Calculated properties

With BEEF-vdW, we obtain for Na incorporated on the Ti sublattice in C11b Ti2Pd (substitution level 1/18) a density of states within about 0.4 eV of the Fermi level of 0.943 states/eV per atom.
Calculations on Hf incorporated on the Ti sublattice in Heusler TiPd2Al (substitution level 1/8) with HSE03 yield a density of states within about 0.4 eV of the Fermi level of 0.574 states/eV per atom.
Calculations on Hg incorporated on the Al sublattice (site 2 of 6) in tetragonal CoNi3Cu2Al6 (space group P4mm, no. 99) (8.33% Hg doping) with DFT (r2SCAN) yield a density of states within about 0.4 eV of the Fermi level of 0.327 states/eV per atom, a spin polarisation near the Fermi level of 4.35 %, a net spin moment of the cell of 1.196 μB and a largest spin moment on one atom of 0.682 μB.
Calculations on Y6Ge2SbSe3 (space group P-1) with hybrid DFT (HSE06) yield a density of states within about 0.4 eV of the Fermi level of 0.187 states/eV per atom.